First-principles data

## HgCoPu2O8 (space group Cmmm)
r2SCAN+U results
electrons per atom (filled shells, Hg 5d): 9.7
band centre from the valence band top (filled shells, Hg 5d): -5.42 eV
electrons per atom (filled shells, Co 3d): 7.1
band centre from the valence band top (filled shells, Co 3d): -2.98 eV
electrons per atom (filled shells, Pu 6d): 1.5
band centre from the valence band top (filled shells, Pu 6d): -3.97 eV

## C13H9NO3 (space group P-1, No. 2)
r2SCAN+rVV10 results
electrons per atom (filled shells, N 2p): 3.2
band centre from the valence band top (filled shells, N 2p): -5.84 eV

## ordered Hf0.2Ti0.8In (space group P4/mmm, No. 123)
r2SCAN meta-GGA results
electrons per atom (filled shells, Hf 5d): 3.1
band centre from the Fermi level (filled shells, Hf 5d): -1.85 eV
electrons per atom (filled shells, Ti 3d): 2.9
band centre from the Fermi level (filled shells, Ti 3d): -1.39 eV
electrons per atom (filled shells, In 5s): 1.1
band centre from the Fermi level (filled shells, In 5s): -6.37 eV

## Au7InAl2 (space group I4/mmm)
r2SCAN meta-GGA results
electrons per atom (filled shells, Al 3p): 2.5
band centre from the Fermi level (filled shells, Al 3p): -4.21 eV

## Ti7VN8 (space group Fm-3m, No. 225)
r2SCAN meta-GGA results
electrons per atom (filled shells, Ti 3d): 2.4
band centre from the Fermi level (filled shells, Ti 3d): -4.18 eV
electrons per atom (filled shells, V 3d): 3.5
band centre from the Fermi level (filled shells, V 3d): -2.88 eV
electrons per atom (filled shells, N 2p): 4.2
band centre from the Fermi level (filled shells, N 2p): -5.54 eV

## ScMg2Au3 (space group P4/mmm)
r2SCAN meta-GGA results
electrons per atom (filled shells, Sc 3d): 1.9
band centre from the Fermi level (filled shells, Sc 3d): -2.55 eV
electrons per atom (filled shells, Au 5d): 9.7
band centre from the Fermi level (filled shells, Au 5d): -5.11 eV

## TeClF3 (space group P41, No. 76)
r2SCAN+rVV10 results
electrons per atom (filled shells, Te 5s): 1.6
band centre from the valence band top (filled shells, Te 5s): -8.45 eV
electrons per atom (filled shells, Te 5p): 1.6
band centre from the valence band top (filled shells, Te 5p): -4.64 eV
electrons per atom (filled shells, Cl 3p): 5.3
band centre from the valence band top (filled shells, Cl 3p): -1.60 eV

## Ba3Ta2Se9 (space group P21/c, No. 14)
r2SCAN+rVV10 results
electrons per atom (filled shells, Ba 5p): 6.0
band centre from the valence band top (filled shells, Ba 5p): -12.76 eV
electrons per atom (filled shells, Ta 5d): 3.7
electrons per atom (filled shells, Se 4p): 4.7
band centre from the valence band top (filled shells, Se 4p): -2.15 eV

## cobalt(III) fluoride (space group I4/mcm, No. 140)
r2SCAN+U results
electrons per atom (filled shells, Co 3d): 6.6
band centre from the valence band top (filled shells, Co 3d): -4.30 eV
electrons per atom (filled shells, F 2p): 5.7
band centre from the valence band top (filled shells, F 2p): -2.17 eV

## Tl2CaPbI6 (space group R3, No. 146)
r2SCAN+rVV10 results
electrons per atom (filled shells, Tl 6s): 2.0
band centre from the valence band top (filled shells, Tl 6s): -3.82 eV
electrons per atom (filled shells, Tl 6p): 0.9
electrons per atom (filled shells, Pb 6s): 2.0
band centre from the valence band top (filled shells, Pb 6s): -6.91 eV
electrons per atom (filled shells, Pb 6p): 1.5

## TlHg2UF6 (space group Fm-3m, No. 225)
r2SCAN+U results
electrons per atom (filled shells, Tl 6s): 1.9
band centre from the valence band top (filled shells, Tl 6s): -2.79 eV
electrons per atom (filled shells, Tl 6p): 0.4
band centre from the valence band top (filled shells, Tl 6p): -3.22 eV
electrons per atom (filled shells, Hg 5d): 10
band centre from the valence band top (filled shells, Hg 5d): -3.73 eV

## Ca5Ga2Sn (space group I4/mcm, No. 140)
r2SCAN meta-GGA results
electrons per atom (filled shells, Sn 5p): 4.3
band centre from the Fermi level (filled shells, Sn 5p): -1.54 eV